gaseous MoCl3(NH2), name: amidotrichloromolybdenum | ωB97M-V//ωB97X-D3(BJ) | spin degeneracy of the electronic ground state: 3
B in place of Al at the 180° domain wall on (10-10) in wurtzite AlN, the zigzag inversion boundary IDB*, at -2% biaxial strain across the polar axis, charge 0, one defect per 92 Å² of wall | HSE06 on r²SCAN+rVV10 geometries (remark: not checked against measurements) | trapping energy of the defect at the domain wall, positive if attractive: 0.237 eV | absolute energy difference between the two domains: 0.000 eV